Simulation summary

## aqueous-phase scission of the gallium–nitrogen bond in Ga(NH2)2(NH3)-NHGa(NH2)2(NH3) (a molecular model for GaN) by H3PO4, 3 further explicit waters, etchant at 1 mol/L, a path on which the metal first binds the new group
ωB97M-V/SMD//B3LYP-D4 results
remark: this method missed its lab check; the change with temperature is unreliable; the metal has fewer neighbors than in many solids, so may react far more easily than its film; the metal may hold too few waters; ωB97M-V's barriers on metals are below measured ones; forms with a further bridge, which can be much lower, were left out
ΔG‡ at 80 °C (maximum rise in G from the reactants or any prior minimum): 42.0 kJ/mol
common logarithm of the transition-state theory (TST) rate per bond per second in 1 molar etchant at 80 °C: 6.6
ΔG‡ at 160 °C (maximum rise in G from the reactants or any prior minimum): 42.2 kJ/mol
common logarithm of the transition-state theory (TST) rate per bond per second in 1 molar etchant at 160 °C: 7.9

## TiC in Fm-3m, O migration by the interstitial mechanism, at rest O takes a site of C and pushes that atom out, under 1 bar each of H2O and H2, as if the solution stayed dilute and no compound formed
RPBE + harmonic transition-state theory on rescaled r2SCAN geometries and vibrations results
remark: not checked against measurements; a lower path may have been missed
common logarithm of the permeability coefficient in atoms per metre per second at 100 °C: -55.7
common logarithm of the permeability coefficient in atoms per metre per second at 400 °C: -22.0
common logarithm of the permeability coefficient in atoms per metre per second at 800 °C: -6.3

## H-covered Ge(001)-2×1, reaction Si2H6(g) + H* → Si2H5* + H2(g) (exchange with a surface group; the molecule's Si atom gives one of its own H atoms to the leaving group, and takes the surface's) at a surface Sn atom next to Ge, 2.56 nm² cell
RPBE//r2SCAN+rVV10 results
remark: not checked against measurements
activation energy from the adsorbed state: 1.94 eV
ETS relative to separated reactants: 2.28 eV
reverse activation barrier measured from the adsorbed final state: 2.32 eV
overall barrier height, largest energy difference between any state and a later, higher one, counting desorption: 2.28 eV

## diamond cubic Si in Fd-3m, In on Si's site next to interstitial Cr, charge 0, spin 5/2, about C3v symmetry, nucleus: Si with 4 Si at 2.32 to 2.36 Å, 4.82 Å from the atom with the most spin, mean of 3 alike
HSE06 results
atomic spin population (Voronoi partitioning): 0.013 electrons
l = 0 projected spin population in the atom's PAW sphere: 0.003 electrons
p-orbital spin population in the atom's PAW sphere: 0.001 electrons
atomic d spin population ρd (PAW sphere): 0.002 electrons

## monoclinic gallia, gallium-site iron, charge -1, spin 2, on the Ga site with 6 O at a mean 2.00 Å, about Cs symmetry, nucleus: Ga with 6 O at 1.95 to 2.10 Å, 3.11 Å from the atom with the most spin, mean of 2 alike
HSE06 results
remark: the isotropic part lacks core polarization
A_iso(⁶⁹Ga): 2.84 MHz
Ga-69 dipolar hyperfine constant A_dip (A∥ = A_iso + 2A_dip): 0.60 MHz

## GaN(0001)–Al2O3 interface structure, N atom (bonded to 3 Ga at 1.92 to 1.93 Å; 2.2 Å from the defect's centre; 6.1 Å into the GaN from the interface at the N face (000-1) of GaN) (the higher in binding energy of 2 such) at a Ga vacancy (charge -1; spin moment 2 μB; 6.1 Å into the GaN from the interface at the Ga face (0001) of GaN) in a stack
HSE06 results
remark: one small model of the interface; the glass has partly ordered
nitrogen partial atomic charge (IAO scheme, ground state): -0.58 e

## dissociation of adsorbed SiHCl3 into SiHCl2* and Cl* on Si-terminated MoSi2(112) (tetragonal phase) bearing 8.1 CO per nm², 1.24 nm² cell
optB88-vdW//rev-vdW-DF2 results
remark: the same calculation in rev-vdW-DF2 missed its lab check on clean surfaces' barriers; the layer has a lower arrangement that the search missed; the barrier may be too high, as the path starts above the reactants' lowest state; the surface itself rearranges; counts from the reactant's rearranged layer; the top may be too high, as its layer is in a higher form than the reactant's; may include a further rebuilding of the surface; a lower path, on which other bonds change too, may exist
apparent activation energy relative to the gas-phase reactant: 0.98 eV

## amorphous InGaZnO_x (In/Ga/Zn molar ratio 1/1/2), O atom (neighbours Ga at 1.81 Å (which has 4 O), Ga at 1.89 Å (4 O), Zn at 1.95 Å (4 O); 3.24 Å from the defect) at an O vacancy with one H 2.4 Å away (charge -1; as H on metal; the missing O was bonded to 1 In, 1 Ga and 2 Zn; the metals nearest to the vacant site are Zn at 1.5 Å, Zn at 1.6 Å, In at 2.0 Å, Ga at 3.0 Å and Ga at 3.6 Å)
HSE06 ΔSCF on r2SCAN geometries results
remark: not checked against measurements; a learned potential made the glass; it may ionize in a larger cell; metals trap two of the electrons, and in HSE06 such forms are almost never as stable as charge +1; includes a lasting rearrangement of the glass; without the cell's charged background, about 0.2 eV higher per unit of positive charge
O 1s core-level binding energy shift relative to the O average in the defect-free film: 0.16 eV

## Ga replacing Si near the interface of SiO2 on the polar Al0.25Ga0.75N surfaces, 5.8 Å into the amorphous SiO2 from interface 2, the N face, (000-1), of Al0.25Ga0.75N against SiO2, at a site bonded to 4 O
HSE06 results
remark: one site in one model; a metastable level; this method missed its lab check
(0/-1) charge transition level above the VBM of Al0.25Ga0.75N: 0.71 eV
CTL (0/-1) depth below the Al0.25Ga0.75N CBM: 3.01 eV
trap energy ET − EV for the 0/-1 transition, with respect to the a-SiO2 valence band: 1.54 eV
thermodynamic transition level (0/-1), energy below the conduction band minimum of amorphous SiO2: 5.93 eV

## gallium zinc oxide (amorphous, 1 Ga per 5 Zn), Zn atom (bonded to 4 O at 1.94 to 2.03 Å), defect-free, quenched sample 6
HSE06 on r2SCAN geometries results
remark: such values missed their lab check; a learned potential made the glass
C_Q (e²qQ/h) of ⁶⁷Zn: -17.3 MHz

## Zn2SnO4 (P4122) with Sb replacing 12.5% of the Zn atoms, i.e. 3.1×10²¹ Sb atoms per cm³, periodic array of neutral dopants, site beside 4 O, at the undoped r2SCAN lattice, site symmetry 2, no spin-orbit coupling
TASK on r2SCAN geometries results
remark: not checked against measurements; one dopant per cell can't show mixed charge states
no. of mobile electrons per dopant atom: 1

## amorphous InGaZnO_x (In/Ga/Zn molar ratio 10/1/1), O atom (bonded to 3 In and 1 Ga; 3.08 Å from the defect) at an O vacancy with one H 2.5 Å away (charge -1; as H on metal; the missing O was bonded to 2 In and 1 Ga; the metals nearest to the vacant site are In at 1.4 Å, Ga at 1.6 Å, In at 2.2 Å, In at 3.2 Å and In at 3.5 Å)
r2SCAN results
remark: such values missed their lab check; a learned potential made the glass; metals trap two of the electrons, and in HSE06 such forms are almost never as stable as charge +1
C_Q (e²qQ/h) of ¹⁷O: -3.68 MHz
EFG tensor asymmetry: 0.45

## (101)-oriented alpha-cristobalite SiO2 with 4.9 Q3 Si-OH surface sites per nm², band of the bend of OH bonded to Si (mixed with the Si-O stretch of OH bonded to Si; motion of the slab's own bonds; the higher in wavenumber of 2 such; one mode per cell) at the reacting site before the step O-MoCl4* + BEt3 → O-MoEtCl3* + BEt2Cl (earlier: MoCl5 binds at O-H and loses Cl as HCl), 1.6 nm² cell
r2SCAN+rVV10 results
remark: not checked against measurements
per-cell infrared absorption intensity for light polarized normal to the surface: 0.8 km/mol

## MnCl2 (10-14), reaction Mn* + 2 Cl* + SMe2(g) → Mn vacancy + MnCl2(SMe2)(g) at a top Mn atom (originally bonded to 5 Cl), 1.58 nm² cell
r2SCAN+rVV10 results
remark: not checked against measurements
overall energy of reaction per atom etched: 1.85 eV

## bare RuAl(110), ordered monolayer of the phosphonic acid C4H11O3P (R-PO(OH)2 → RPO3* + H2, R = butyl), 3.99 molecules per nm², 1 per cell
optB88-vdW on rev-vdW-DF2 geometries results
remark: this kind of calculation missed its lab check; r2SCAN+rVV10's magnetism here may be an artefact; such changes were mostly too negative; noisy by about 0.05 eV
ΔΦ: -1.31 eV

## zincblende indium(III) phosphide in F-43m, No. 216, sodium in an interstitial position, charge +1
PBEsol (partly with r2SCAN force constants) + T-matrix results
remark: not checked against measurements; the defect's scattering is probably a little low; a charged defect's resonance can depend on the cell's size
lowest-lying phonon scattering resonance frequency, phase-shift derived, sharp or broad: 2.2 THz